First-principles data

compound  symmetry  system  functional  remark  principal ²⁷Al hyperfine value (smallest in size) [MHz]  principal ²⁷Al hyperfine value (middle in size) [MHz]  principal ²⁷Al hyperfine value (largest in size) [MHz]
wurtzite aluminum nitride  P6$_3$mc  defect pair of an Y-on-Al substitution and a Hf-on-Al substitution, charge -1, spin 1, about Cs symmetry, nucleus: Al with 4 N at 1.80 to 1.92 Å, 3.27 Å from the atom with the most spin, mean of 2 alike  HSE06  the isotropic part lacks core polarization  15.7  16.7  18.8
sapphire (alumina)  -  Co in an interstitial position, charge +2, spin 3/2, about Ci symmetry, nucleus: Al with 6 O at 1.81 to 2.08 Å, 2.84 Å from the atom with the most spin, mean of 2 alike  HSE06  the isotropic part lacks core polarization  -0.03  -0.15  2.41